crystal	system	method	remark	result
N2H4 adsorbed on Ru(0001) precovered with 2.5 acac per nm²	1.59 nm² cell, acac: acetylacetonate	rev-vdW-DF2	-	total net Bader charge summed over the adsorbate atoms 0.34 e; adsorption-induced work function change -0.29 eV; highest-frequency harmonic mode of the adsorbate 3343 cm⁻¹
HfCp2Me2 adsorbed on Si(100)-(2×1), with one H on each dimer atom	associative (non-dissociative) adsorption at 0.85 nm⁻²	r2SCAN+rVV10	-	q$_{ads}$ (Bader, net) -0.01 e; E$_{vac}$(after adsorption) − E$_{vac}$(before adsorption) -0.13 eV
atomic Cl adsorbed on Rh(211) precovered with 7.5 O per nm²	1.07 nm² cell	rev-vdW-DF2	-	total net Bader charge summed over the adsorbate atoms -0.33 e; adsorption-induced work function change 0.23 eV; highest-frequency harmonic mode of the adsorbate 259 cm⁻¹
Cl/α-Al$_2$O$_3$(0001) (bare surface)	0.73 adsorbates per nm²	r2SCAN+rVV10	the gap nearly closes, so it's sensitive to the cell and method	q$_{ads}$ (Bader, net) -0.78 e; E$_{vac}$(after adsorption) − E$_{vac}$(before adsorption) 0.58 eV; size of the Hirshfeld-partitioned spin moment on the adsorbed species 0.09 μ_B
Mo(CO)₆ adsorbed on monolayer MoS₂ (freestanding)	intact molecule, surface coverage 0.72 nm^-2	r2SCAN+rVV10	-	q$_{ads}$ (Bader, net) -0.02 e; E$_{vac}$(after adsorption) − E$_{vac}$(before adsorption) -0.03 eV
tBuNH2 adsorbed on amorphous HfO2 with 6.7 OH per nm²	associative (non-dissociative) adsorption at 0.84 nm⁻²	r2SCAN+rVV10	one small patch, and a learned potential made the glass	q$_{ads}$ (Bader, net) 0.06 e; E$_{vac}$(after adsorption) − E$_{vac}$(before adsorption) -0.38 eV
Ir(CH$_2$CHCH$_2$)$_2$ adsorbed on Ir(111) with a precoverage of 3.7 CH$_3$C nm⁻²	in-plane cell area 1.61 nm²	rev-vdW-DF2	-	total net Bader charge summed over the adsorbate atoms 0.04 e; adsorption-induced work function change -0.41 eV; highest-frequency harmonic mode of the adsorbate 3091 cm⁻¹
GeH$_4$ adsorbed on low-cristobalite SiO$_2$(101) with a surface Si–CH$_3$ density of 4.9 nm⁻²	associative (non-dissociative) adsorption at 0.61 nm⁻²	r2SCAN+rVV10	-	q$_{ads}$ (Bader, net) 0.01 e; E$_{vac}$(after adsorption) − E$_{vac}$(before adsorption) 0.04 eV
(benzene)(1,3-cyclohexadiene)ruthenium adsorbed on Mo(110), with half a layer of O in threefold hollows (2×1)	associative (non-dissociative) adsorption at 0.89 nm⁻²	r2SCAN+rVV10	partly dissociated, with a bond stretched by over 18%; at best metastable, as a reacted form is lower in r2SCAN+rVV10	q$_{ads}$ (Bader, net) 0.10 e; work function change upon adsorption -1.23 eV
CH$_2$N adsorbed on the Al/Sc termination of Al$_3$Sc(111)	-	rev-vdW-DF2	-	total net Bader charge summed over the adsorbate atoms -1.50 e; ΔΦ (after minus before adsorption) at one adsorbate per 1.16 nm² -0.12 eV; highest-frequency harmonic mode of the adsorbate 3073 cm⁻¹
NH bound to the (001) face of β-Mo$_2$N terminated by both molybdenum and nitrogen	-	rev-vdW-DF2	-	total net Bader charge summed over the adsorbate atoms -0.95 e; ΔΦ (after minus before adsorption) at one adsorbate per 1.08 nm² -0.17 eV; highest-frequency harmonic mode of the adsorbate 3289 cm⁻¹
SiH3(NMe2) adsorbed on diamond(100)-(2×1), with one H on each dimer atom	coverage 0.99 per nm², intact	r2SCAN+rVV10	-	q$_{ads}$ (Bader, net) -0.01 e; E$_{vac}$(after adsorption) − E$_{vac}$(before adsorption) -0.07 eV